Computed values

| formula | space group | case | method | volume [Å3/atom] |
|---|---|---|---|---|
| La1 P2 Pd2 | I4/mmm | - | GGA-PBE | 17.8 |
| Al2 Ga1 In1 O6 | R3 | R3 ordered phase, 75% dissimilar pairs | GGA-PBEsol | 9.8 |
| GeSiO4 | Cmmm | -2% uniaxial strain along [100] | rigid-ion Morse (force field) | 8.8 |
| Li3 P1 S4 | I-42m | under uniaxial strain of +2% in the [110] direction | GGA-PBEsol | 19.2 |